| Crystal | Symmetry | Case | Theory | Remark | Vacuum work function [eV] |
|---|---|---|---|---|---|
| As2 Au1 Hf6 | P-62m, no. 189 | (10-10) slab, 19.3 Å thick film | HSE06 | - | 3.99 |
| Ba1 P2 Pt2 Y1 | P-3m1, no. 164 | (11-20) slab, 6.2 Å thick film | WC | - | 3.28 |
| Ir4 Ti4 Zr5 | I4/m, no. 87 | (101) slab, 4.0 Å thick film | PBEsol | - | 3.28 |
| ZrCoPt2 | I4/mmm | (100) surface, 7.8 Å film | v2-sregTM | - | 4.42 |
| B4 Ni1 Zr1 | Cmmm, no. 65 | (110) slab, 11.2 Å thick film | HSE06 | - | 5.35 |
| Ag2 Ir1 Zn8 | Immm, no. 71 | (010) slab, 10.1 Å thick film | OFR2 | - | 4.36 |
| Al4 Ge1 Pt1 | - | (101) slab, with a thickness of about 14 Å, orientation given in the ordered crystal's own axes | v2-sregTM | - | 4.04 |
| B1 Co6 Hf2 | - | (111) slab, ~9 Å thick, indexed on the ordered crystal's axes, outermost Co replaced by Fe | HSE06 | doubtful | 4.49 |